First-principles data

Q: What does r2SCAN+rVV10 give for Ir/Ir(111), single adatom at a B-type step with alternating Ir and Ru edge atoms (remark: this method missed its lab check on barriers; the slab's magnetism may be an artefact; the added element's arrangement is assumed)?
A: The step-down diffusion barrier via atomic exchange, relative to the upper-edge site is 0.445 eV and the additional step-edge barrier for exchange descent, taken as descent saddle energy minus terrace saddle energy is -0.123 eV.